First-principles data

Nb₅Ru₆Sn (Immm) by r²SCAN => calculated E_gap with SO coupling 0.00 eV
AgTeO₄ (P2₁/c) by r²SCAN => 44 component of the elastic stiffness tensor in Voigt notation 135 GPa, 55 component of the elastic stiffness tensor in Voigt notation 60.4 GPa, 66 component of the elastic stiffness tensor in Voigt notation 56.1 GPa, 15 component of the elastic stiffness tensor in Voigt notation 35.6 GPa, 25 component of the elastic stiffness tensor in Voigt notation 4.6 GPa, 35 component of the elastic stiffness tensor in Voigt notation 40.1 GPa
GdYO₃ (Pnma) by r²SCAN => energy separation to the next valence band of the same spin 0.01 eV
KIO2F2 (Pca21) by r²SCAN => electron DOS mass mde 2.5 m_0, Nc at 300 K 9.8e+19 cm^-3, CB1–CB2 separation 0.00 eV, hole mass 5.1 m_0, mdh* 12 m_0, effective density of states for holes at T = 300 K 1e+21 cm^-3